Computed values

r2SCAN-L predicts that monoclinic Mg₂PbSe₂S (#12) has a volume of 22.2 Å³/atom. PBEsol predicts that monoclinic Zn₂Ge₂P₃Bi (#5) (remark: without LO-TO splitting) has a highest zone-center phonon of 356 cm-1.